First-principles data

ZrSnO4 (P2/c), element: O by r2SCAN -> energy to create one oxygen vacancy on a crystal facet 2.67 eV